Calculated properties

We ran DFT-r2SCAN on monoclinic intermetallic ScPd₄Sn (space group C2/m, No. 12) and found that its wavelength (dip in reflectance) is 440 nm and its reflectance (dip in reflectance) is 45 %. We ran DFT-r2SCAN on cubic strontium indium nitride (Sr₆In₂N) (space group Fm3̄m, No. 225) and found that its wavelength (dip in reflectance) is 480 nm and its reflectance (dip in reflectance) is 38 %. When hexagonal intermetallic Nb₂RuGa₃ (space group P6₃/mmc, No. 194) is calculated with DFT-r2SCAN, the wavelength (dip in reflectance) is 460 nm and the reflectance (dip in reflectance) is 49 %. When rhombohedral intermetallic Ca₄MgGa₂ (space group R3̄m, No. 166) is calculated with DFT-r2SCAN, the wavelength (dip in reflectance) is 580 nm and the reflectance (dip in reflectance) is 43 %. We ran DFT-r2SCAN on tetragonal Mn₂Co₂Ni₂InGa (space group P4̄m2, No. 115) and found that its wavelength (dip in reflectance) is 470 nm and its reflectance (dip in reflectance) is 39 %. When orthorhombic intermetallic BaYPd₂In₄ (space group Amm2, No. 38) is calculated with DFT-r2SCAN, the wavelength (dip in reflectance) is 670 nm and the reflectance (dip in reflectance) is 53 %. We ran DFT-r2SCAN on tetragonal intermetallic Ti₃Rh₁₂Sn (space group P4/mmm, No. 123) and found that its wavelength (dip in reflectance) is 530 nm and its reflectance (dip in reflectance) is 63 %. We ran DFT-r2SCAN on tetragonal intermetallic YMg₂Ga₂ (space group I4/mmm, No. 139) and found that its wavelength (dip in reflectance) is 420 nm and its reflectance (dip in reflectance) is 46 %. When orthorhombic intermetallic Ti₂Mn₂Sn (space group Cmmm, No. 65) is calculated with DFT-r2SCAN, the wavelength (dip in reflectance) is 600 nm and the reflectance (dip in reflectance) is 49 %. We ran DFT-r2SCAN on TaNbAl2 (space group P4/mmm) and found that its wavelength (dip in reflectance) is 420 nm and its reflectance (dip in reflectance) is 44 %. We ran DFT-r2SCAN on tetragonal intermetallic Y₄RuAu₃ (space group P4/mmm, No. 123) and found that its wavelength (dip in reflectance) is 440 nm and its reflectance (dip in reflectance) is 31 %. We ran DFT-r2SCAN on ZrNi4Ru (space group F-43m) and found that its wavelength (dip in reflectance) is 420 nm and its reflectance (dip in reflectance) is 53 %. When orthorhombic intermetallic Mg₅RhCu (space group Cmcm, No. 63) is calculated with DFT-r2SCAN, the wavelength (dip in reflectance) is 540 nm and the reflectance (dip in reflectance) is 59 %. We ran DFT-r2SCAN on hexagonal hafnium zirconium silicide (HfZrSi) (space group P6̄2m, No. 189) and found that its wavelength (dip in reflectance) is 420 nm and its reflectance (dip in reflectance) is 35 %. We ran r2SCAN+rVV10 on tetragonal yttrium tin selenide (YSnSe) (space group I4/mmm, No. 139) and found that its wavelength (dip in reflectance) is 560 nm and its reflectance (dip in reflectance) is 33 %. We ran DFT-r2SCAN on orthorhombic intermetallic Mg₃Ag₂Zn₉ (space group Immm, No. 71) and found that its wavelength (dip in reflectance) is 470 nm and its reflectance (dip in reflectance) is 73 %. When orthorhombic intermetallic Sc₃Ru (space group Pnma, No. 62) is calculated with DFT-r2SCAN, the wavelength (dip in reflectance) is 600 nm and the reflectance (dip in reflectance) is 49 %. When cubic copper molybdenum sulfide (Cu₃MoS₄) (space group P4̄3m, No. 215) is calculated with DFT-r2SCAN, the wavelength (dip in reflectance) is 610 nm and the reflectance (dip in reflectance) is 23 %. We ran DFT-r2SCAN on rhombohedral intermetallic Cu₃Al (space group R3̄m, No. 166) and found that its wavelength (dip in reflectance) is 470 nm and its reflectance (dip in reflectance) is 41 %. When YCo2Al (space group Pmma) is calculated with DFT-r2SCAN, the wavelength (dip in reflectance) is 530 nm and the reflectance (dip in reflectance) is 52 %. We ran DFT-r2SCAN on CaLaAgZn (space group F-43m) and found that its wavelength (dip in reflectance) is 420 nm and its reflectance (dip in reflectance) is 34 %. When ZrMoN2 (space group Pnma) is calculated with DFT-r2SCAN, the wavelength (dip in reflectance) is 440 nm and the reflectance (dip in reflectance) is 43 %. When tetragonal intermetallic Rh₁₂IrPt₃ (space group P4/mmm, No. 123) is calculated with DFT-r2SCAN, the wavelength (dip in reflectance) is 400 nm and the reflectance (dip in reflectance) is 74 %. When tetragonal La₂Pd₄Ge₃P (space group P4̄m2, No. 115) is calculated with DFT-r2SCAN, the wavelength (dip in reflectance) is 400 nm and the reflectance (dip in reflectance) is 35 %.